DFT results

Measurements on CoAl (B2, Pm-3m) find a Young's modulus of 300 GPa (250 K). Calculations on cobalt monoaluminide (R-3m) with PBEsol yield a density of states N(E) averaged over approximately E_F ± 0.4 eV of 0.501 states/eV per atom, a shear modulus (VRH average) of 124.3 GPa, a VRH-averaged elastic modulus E of 307.5 GPa, a stiffness matrix element C11 of 317.1 GPa, a stiffness matrix element C12 of 132.9 GPa and a stiffness matrix element C44 of 152.0 GPa.

With HSE06, we obtain for O8Re2W (P-3m1) a density of states N(E) averaged over approximately E_F ± 0.4 eV of 0.287 states/eV per atom.

With rev-vdW-DF2, we obtain for AuGa2InLa (C2) a density of states N(E) averaged over approximately E_F ± 0.4 eV of 0.333 states/eV per atom.

With PBEsol, we obtain for Au5Sn (C2/m) a density of states N(E) averaged over approximately E_F ± 0.4 eV of 0.328 states/eV per atom and a largest normal-mode wavenumber at the simulation cell's Brillouin-zone center of 135.0 1/cm.

Calculations on CoCu3Ni2Sn6 (R-3) with HSE06 yield a density of states N(E) averaged over approximately E_F ± 0.4 eV of 0.373 states/eV per atom and a largest normal-mode wavenumber at the simulation cell's Brillouin-zone center of 238.2 1/cm.

With r²SCAN, we obtain for Co4Hf3V (Im-3m) a density of states N(E) averaged over approximately E_F ± 0.4 eV of 0.517 states/eV per atom, a spin polarization near the Fermi level of 67.39 %, a largest normal-mode wavenumber at the simulation cell's Brillouin-zone center of 219.2 1/cm, a maximum atom-resolved spin moment of 1.677 μ_B and a formation energy referenced to the Pm-3m phases of CoV and CoHf of 34.96 meV atom⁻¹.

With rev-vdW-DF2, we obtain for GaNbPd (Fmm2) a density of states N(E) averaged over approximately E_F ± 0.4 eV of 0.419 states/eV per atom.

With r2SCAN+SOC, we obtain for TaNb5Ru2 (I4/mmm) a density of states N(E) averaged over approximately E_F ± 0.4 eV of 0.624 states/eV per atom and a formation energy referenced to the P4/mmm phases of Ta3Ru and Nb3Ru of 7.921 meV atom⁻¹.

With LAK, we obtain for As4GeHg2Sn (I-42m) a density of states N(E) averaged over approximately E_F ± 0.4 eV of 0.118 states/eV per atom.

With PBEsol, we obtain for CoMo4Nb6Ru (I4/mmm) a density of states N(E) averaged over approximately E_F ± 0.4 eV of 0.774 states/eV per atom, a spin polarization near the Fermi level of 2.09 %, a shear modulus (VRH average) of 69.90 GPa, a VRH-averaged elastic modulus E of 190.2 GPa, a largest normal-mode wavenumber at the simulation cell's Brillouin-zone center of 253.8 1/cm and a maximum atom-resolved spin moment of 0.735 μ_B.

Calculations on CdScSn (Cmcm) with rev-vdW-DF2 yield a density of states N(E) averaged over approximately E_F ± 0.4 eV of 0.501 states/eV per atom.

With HLE17, we obtain for Ag5F2NaPo2 (I4/mmm) a density of states N(E) averaged over approximately E_F ± 0.4 eV of 0.086 states/eV per atom.